DFT results

According to harmonic transition-state theory on rev-vdW-DF2, the transfer of one hydrogen atom from HCOOH* to the surface, leaving HCOO*, on Rh(111) initially covered with 1.9 Cp rings/nm² (1.57 nm² cell) (remark: this method missed its lab check on clean surfaces' barriers) has a log10 kb (s⁻¹ per site, unit coverages) at 300 °C of 5.6. At the harmonic transition-state theory on RPBE//rev-vdW-DF2 level, the reaction CHOH* → CH* + OH* on Si-terminated PtSi(011) (axes b < a < c) (remark: the surface itself rearranges) shows a log10 kb (s⁻¹ per site, unit coverages) at 300 °C of -3.9. At the harmonic transition-state theory on RPBE//rev-vdW-DF2 level, MoO2Cl2* + Si* -> MoO2Cl* + SiCl* on Mo (111) (remark: a lower minimum than the products' lies just after the saddle) shows a log10 kb (s⁻¹ per site, unit coverages) at 300 °C of 12.5. According to harmonic transition-state theory on optB88-vdW//rev-vdW-DF2, the reaction Co(CH3C(O)CHC(CH2)O)(acac)2* → Co(acac)2* + CH3C(O)CHC(CH2)O* on Si-terminated CoSi2(111) (acac: acetylacetonate) (remark: the same calculation in rev-vdW-DF2 missed its lab check on barriers; no saddle, as the path falls straight to the products) has a log10 kb (s⁻¹ per site, unit coverages) at 300 °C of 9.5. According to harmonic transition-state theory on RPBE//rev-vdW-DF2, the reaction Al(iPr-amd)(CH3)2* → Al(iPr-amd)(CH3)* + CH3* on Al/Ni-terminated NiAl(110) (iPr-amd: N,N'-diisopropylacetamidinate) has a log10 kb (s⁻¹ per site, unit coverages) at 300 °C of 7.4 and a log10 of the reactive sticking probability at 300 °C of -20.8. At the harmonic transition-state theory on optB88-vdW//rev-vdW-DF2 level, the splitting of surface-bound MoN(CO)2 into surface-bound Mo(CO)2 and one nitrogen adatom on the (001) face of beta-Mo2N terminated by molybdenum and nitrogen (remark: the same calculation in rev-vdW-DF2 missed its lab check on barriers; the surface itself rearranges; the barrier may be far too high, as the path may not begin at the reactant's lowest pose) shows a log10 kb (s⁻¹ per site, unit coverages) at 300 °C of 1.8. According to harmonic transition-state theory on optB88-vdW//rev-vdW-DF2, Si2H6(ads) → SiH3SiH2(ads) + H(ads) on the Cu(111) surface (remark: the same calculation in rev-vdW-DF2 missed its lab check on barriers; it probably has a faster way to split) has a log10 kb (s⁻¹ per site, unit coverages) at 300 °C of 11.7 and a log10 of the reactive sticking probability at 300 °C of 0.0. According to harmonic transition-state theory on rev-vdW-DF2, the elementary step P2_ads → 2 P_ads at the Si-terminated NbSi2(10-12) surface (remark: this method missed its lab check on barriers) has a log10 kb (s⁻¹ per site, unit coverages) at 300 °C of 5.2. According to harmonic transition-state theory on RPBE//rev-vdW-DF2, the reaction SiH2Cl2* → SiHCl2* + H* on Si-terminated ZrSi2(021) (axes c < a < b) has a log10 kb (s⁻¹ per site, unit coverages) at 300 °C of 2.4 and a log10 of the reactive sticking probability at 300 °C of -7.1. At the harmonic transition-state theory on RPBE//rev-vdW-DF2 level, the reaction CuI* + H* → Cu* + HI* on Al-terminated θ-CuAl2(001) (remark: the surface itself rearranges; a lower path, on which other bonds change too, may exist; only an estimate, as no saddle converged) shows a log10 kb (s⁻¹ per site, unit coverages) at 300 °C of 12.5. At the harmonic transition-state theory on RPBE//rev-vdW-DF2 level, NH3* + O* → NH2* + OH* on Al-terminated RuAl(100) shows a log10 kb (s⁻¹ per site, unit coverages) at 300 °C of 10.2. At the harmonic transition-state theory on r²SCAN+rVV10//rev-vdW-DF2 level, the reaction MoI4* + SiI3* → MoI3* + SiI4* on the Si-terminated tetragonal MoSi2(112) surface (remark: the same calculation in rev-vdW-DF2 missed its lab check on barriers; an adsorbate has partly split; close to its periodic image, so may depend on the cell's size; only an estimate, as no saddle converged) shows a log10 kb (s⁻¹ per site, unit coverages) at 300 °C of -7.6. At the harmonic transition-state theory on r²SCAN+rVV10//rev-vdW-DF2 level, SiClN(CH3)2* → SiN(CH3)2* + Cl* on Ni/Si-terminated NiSi(111) (remark: the same calculation in rev-vdW-DF2 missed its lab check on barriers) shows a log10 kb (s⁻¹ per site, unit coverages) at 300 °C of 3.1. At the harmonic transition-state theory on rev-vdW-DF2 level, the reaction of adsorbed Al(CH3CH(CH2)CH3)2 with adsorbed TiCl4 to form adsorbed Al(CH3CH(CH2)CH3)2Cl and TiCl3 on the Al-terminated (110) surface of γ-TiAl (remark: this method missed its lab check on barriers; the program warned about an electronic state) shows a log10 kb (s⁻¹ per site, unit coverages) at 300 °C of 11.3. According to harmonic transition-state theory on r²SCAN+rVV10//rev-vdW-DF2, Ru(PF2)(PF3)* → Ru(PF3)* + PF2* on Ru(0001) (remark: the same calculation in rev-vdW-DF2 missed its lab check on barriers; a bond is so stretched that an adsorbate may be little more than its pieces; a ligand is bound by another atom than usual) has a log10 kb (s⁻¹ per site, unit coverages) at 300 °C of 4.3. According to harmonic transition-state theory on optB88-vdW//rev-vdW-DF2, Ti(CH2)Cl3* → TiCl3* + CH2* on the Si-terminated C49-TiSi2(021) surface (a < c < b) (remark: the same calculation in rev-vdW-DF2 missed its lab check on barriers; the surface itself rearranges) has a log10 kb (s⁻¹ per site, unit coverages) at 300 °C of 6.6. At the harmonic transition-state theory on optB88-vdW//rev-vdW-DF2 level, TaCl4(ads) → TaCl3(ads) + Cl(ads) on Al-terminated Al3Ta(110) (remark: the same calculation in rev-vdW-DF2 missed its lab check on barriers) shows a log10 kb (s⁻¹ per site, unit coverages) at 300 °C of 8.4. At the harmonic transition-state theory on r²SCAN+rVV10//rev-vdW-DF2 level, the reaction Ti(N(CH3)2)Cl2* → Ti(N(CH3)2)Cl* + Cl* on Al-terminated Al3Ti(110) (remark: the same calculation in rev-vdW-DF2 missed its lab check on barriers; may include the slab's own magnetism; the program warned about an electronic state) shows a log10 kb (s⁻¹ per site, unit coverages) at 300 °C of 11.5. According to harmonic transition-state theory on RPBE//rev-vdW-DF2, Ta(CH3)3Cl2(ads) → Ta(CH3)3Cl(ads) + Cl(ads) on Si-terminated TaSi2(10-12) has a log10 kb (s⁻¹ per site, unit coverages) at 300 °C of 3.5 and a log10 of the reactive sticking probability at 300 °C of -18.9. At the harmonic transition-state theory on RPBE//rev-vdW-DF2 level, Si3H8 dissociation into SiH3SiH2 and SiH3 on the Si-terminated (011) surface of MnP-type RhSi (lattice axes b < a < c) (remark: an adsorbate has partly split; it probably has a faster way to split; only an estimate, as no saddle converged) shows a log10 kb (s⁻¹ per site, unit coverages) at 300 °C of -6.4. At the harmonic transition-state theory on optB88-vdW//rev-vdW-DF2 level, the step in which surface-bound Al(CH3CH(CH2)CH3)3 and ScI3 react to leave Al(CH3CH(CH2)CH3)3I and ScI2 bound to the (111) face of Al3Sc terminated by aluminum and scandium (remark: the same calculation in rev-vdW-DF2 missed its lab check on barriers; an adsorbate has partly split; no saddle, and the path may rise further) shows a log10 kb (s⁻¹ per site, unit coverages) at 300 °C of 13.1. According to harmonic transition-state theory on RPBE//rev-vdW-DF2, the reaction Co(iPr-amd)2* → Co(iPr-amd)* + iPr-amd* on Al/Co-terminated CoAl(110) (iPr-amd: N,N'-diisopropylacetamidinate) (remark: the program warned about an electronic state; the saddle has no imaginary mode on a rigid slab; may be bound too weakly, as this method favours another spin; DFT didn't follow the whole path) has a log10 kb (s⁻¹ per site, unit coverages) at 300 °C of -8.7. According to harmonic transition-state theory on r²SCAN+rVV10//rev-vdW-DF2, the Ir(CH2CHCH2)3* + H* → Ir(CH2CHCH2)2* + CH3CHCH2* step on the (110) surface of IrAl with mixed Al/Ir termination (remark: the same calculation in rev-vdW-DF2 missed its lab check on barriers; a bond is so stretched that an adsorbate may be little more than its pieces; only an estimate, as no saddle converged) has a log10 kb (s⁻¹ per site, unit coverages) at 300 °C of -18.0. According to harmonic transition-state theory on rev-vdW-DF2, WOI(ads) → WI(ads) + O(ads) on the W(110) surface (remark: this method missed its lab check on barriers; a pose with a barely broken bond is lower; a lower minimum than the products' lies just after the saddle) has a log10 kb (s⁻¹ per site, unit coverages) at 300 °C of 7.5. According to harmonic transition-state theory on optB88-vdW//rev-vdW-DF2, the elementary step SiHBr* + * → SiH* + Br* on tetragonal WSi2(112) with Si termination (remark: the same calculation in rev-vdW-DF2 missed its lab check on barriers) has a log10 kb (s⁻¹ per site, unit coverages) at 300 °C of 8.1. At the harmonic transition-state theory on rev-vdW-DF2 level, the reaction H2O* + O* → 2 OH* on N/Ti-terminated TiN(100) (remark: this method missed its lab check on barriers) shows a log10 kb (s⁻¹ per site, unit coverages) at 300 °C of 6.7.